DFT results

According to r2SCAN on HSE06 geometries, Ge on Si's site next to vanadium (V, which isn't a vacancy) on Si's site in 4H-SiC (space group P63mc) (4H polytype, charge 0, spin 1/2, on the hexagonal site of Si and the quasi-cubic site of Si, about Cs symmetry, nucleus: Si with 4 C at 1.86 to 1.89 Å, 3.09 Å from the atom with the most spin, mean of 2 alike) (remark: the isotropic part lacks core polarization) has an isotropic HFCC of ²⁹Si of -30.1 MHz and an anisotropic HF interaction constant b for ²⁹Si (defined by A∥ = a + 2b) of -1.54 MHz.
According to r2SCAN with a full core hole, an O atom (of a hydroxyl; neighbours Ga at 1.92 Å (which has 6 O), Zn at 2.03 Å (5 O), In at 2.59 Å (6 O); H at 0.984 Å; 0.98 Å from the defect) at interstitial H (charge +1; as a hydroxyl; nearest metals Ga at 2.4 Å, Zn at 2.4 Å, Zn at 2.7 Å, In at 3.0 Å and In at 3.2 Å) in amorphous mixed oxide of indium, gallium and zinc in the atomic proportions 3:1:1 (broadening of 1 eV, energy axis shifted so the ZnO peak matches experiment) (remark: not checked against measurements; a learned potential made the glass) has an O K-edge XAS peak cross-section (1st of 2 peaks) of 1.40 Mb and an O K-edge absorption cross section at the 2nd of 2 peaks of 0.94 Mb.
According to DD-r2SCAN, iridium at the titanium position in rutile O2Ti (M_tot = 2 μ_B at q = +3, M_tot = 3 μ_B at q = +2) (remark: the spin is unsure; depends on the cell's size; the host itself traps this carrier about as well) has a (3+/2+) triple donor level above the valence band of 0.46 eV and a (3+/2+) triple donor level below the conduction band of 3.01 eV.
At the ωB97X-D3(BJ) level, the transition state of the gas-phase reaction HfCp2Cl2 + Si(OSiH3)3 → HfCp2Cl + SiCl(OSiH3)3 (doublet path; second reactant: a molecular model of an E′ centre, which is a threefold Si with an unpaired electron; surface modeled: silica) shows a d(Hf–Cl) of the breaking bond of 2.43 Å, a Hf-Cl Mayer bond order (breaking bond) of 0.82, a length of the forming Si–Cl bond of 2.56 Å and a MBO(Si···Cl) for the bond being formed of 0.39.
At the r2SCAN-D4//ωB97X-D3(BJ) level, the gas-phase protolysis Mo((CH3)3CN)2(N(CH3)2)2 + CH3OH → Mo((CH3)3CN)2(N(CH3)2)(CH3O) + HN(CH3)2 (remark: the same calculation in ωB97M-V missed its lab check on transition metals' reaction enthalpies) shows a 298 K reaction enthalpy of -29.9 kJ/mol.
According to PBEsol, W solute diffusion in the bcc Mo lattice (remark: the same calculation in r2SCAN missed its lab check) has a total activation energy for diffusion of 4.47 eV.
According to r²SCAN, an O atom (bonded to 1 Ga and 3 Zn; 2.65 Å from the defect) at an O vacancy holding one H (charge +1; as H on metal; the missing O was bonded to 1 Ga and 3 Zn; nearest metals Ga at 1.9 Å, Zn at 2.0 Å, Zn at 2.5 Å, Zn at 2.6 Å and Zn at 3.5 Å) in amorphous Ga-Zn-O with Ga:Zn = 1:2 (remark: not checked against measurements; a learned potential made the glass; without the cell's charged background, about 0.2 eV higher per unit of positive charge; with the core hole its sign may differ) has an O 1s binding energy shift without final-state effects, relative to the O average in the defect-free film of 0.55 eV and an initial-state oxygen 1s core-electron binding energy minus that of the same atom without the defect of 0.05 eV.
At the RPBE//r2SCAN+rVV10 level, the reaction O-H* + O-Al(acac)2* → (O)2Al(acac)* + Hacac (later ligand exchange; following O-H* + Al(acac)3 → O-Al(acac)2* + Hacac; the grafted Al is bonded to one O and two OH of the surface) on (0001) surface of α-Al2O3, hydroxylated with 15.3 bridging OH per nm² (1.37 nm² surface cell) (remark: r2SCAN+rVV10 missed its lab check on barriers) shows an activation energy of 1.04 eV and a back-reaction barrier from the surface-bound products of 0.33 eV.